compound; symmetry; method; remark; hole mass (harmonic mean over directions) [m_e]
Cs₂Na₂OI₂; I4/mmm; DFT-PBEsol; doubtful; 1.798